Calculated properties

Task: estimate the mBEEF result for the (100) surface of Y3Pd (Pnma) (3.5 Å film) (remark: doubtful: it includes the strain energy of another functional's geometry).
Answer: γ_surf 1.12 J m⁻²